DFT results

compound  case  method  remark  valence band maximum below the vacuum level [eV]
Bi3AsSe3Te3  2D sheet  r²SCAN  doubtful  5.61
GeTe  2D sheet  HSE06@PBE  -  4.10
GeSe  2D sheet  GGA-PBE  -  4.54
SnBiSbS4  2D sheet  GGA-PBEsol  doubtful  5.77
Ga2SeS  sheet  HSE06@PBE  doubtful  6.65
BiSbSe3  2D sheet, in-plane strain: +4.8%, biaxial  GGA-PBEsol  -  5.72
In6TeS5  2D sheet, uniaxial strain εxx = +0.75%, x ∥ shortest lattice vector  GGA-PBEsol  doubtful  6.29
WSeTe  sheet  r²SCAN  -  4.99
W2MoS6  sheet, +2.4% uniaxial strain in its plane, at right angles to a shortest lattice vector, other dimensions held  GGA-PBEsol  -  5.82
vanadium rhenium sulfide VReS4  2D sheet, in-plane strain: +2%, biaxial  r²SCAN  -  5.71
W2S3Se  2D sheet, uniaxial strain εxx = +1%, x ∥ shortest lattice vector  PW91  doubtful  5.46
cadmium manganese chloride CdMnCl4  2D sheet  PBEsol+U  -  7.36
molybdenum selenide MoSe2  2D sheet, in-plane strain: +0.5%, biaxial  GGA-PBE  -  5.35
SnSSe  2D sheet  GGA-PBEsol  doubtful  6.29
magnesium cadmium chloride MgCdCl4  2D sheet  vdW-DF  -  8.02
molybdenum sulfide MoS2  2D sheet, lattice parameters set to MoSe2 values  MS2  -  5.92
indium sulfide InS  2D sheet, in-plane strain: -0.5%, biaxial  r²SCAN  -  5.97
Bi2Te2Se  2D sheet, in-plane strain: +1.5%, biaxial  PBE+D3  -  5.45
W4Se7S  2D sheet  GGA-PBEsol  doubtful  5.12
gallium sulfide GaS  2D sheet  HSEsol  -  6.91
SnO  sheet  GGA-PBE  -  5.35
SrBiSe2F  2D sheet, lattice parameters set to SrBiS2F values  LAK  -  5.36
HfZrS2Se2  sheet, -2% biaxial strain in its plane  GGA-PBE  -  5.84
NbS2Cl2  2D sheet, lattice parameters set to NbS2Br2 values  GGA-PBEsol  -  5.61
As4S3Se3  2D sheet  GGA-PBE  doubtful  5.45
HfPtS2Se2  2D sheet, in-plane strain: +0.8%, biaxial  SCAN  doubtful  6.05
BiOBr  2D sheet  GGA-PBEsol  -  7.16
W2MoTe6  sheet  HSE06@PBE  -  4.84
CaHCl  2D sheet  PBE0@PBE  -  7.32
GeS  2D sheet, in-plane strain: -1.2%, biaxial  r²SCAN  -  5.32
GaSe  sheet, +1.5% uniaxial strain along a shortest lattice vector, other dimensions held  GGA-PBEsol  -  5.84
ZnGe2O3  2D sheet  HSE  -  5.42